Computed values

When CuAu3 in Pm-3m (element: Au) is calculated with r²SCAN, the mean screening shift of the Au 4f7/2 core level is -0.02 eV.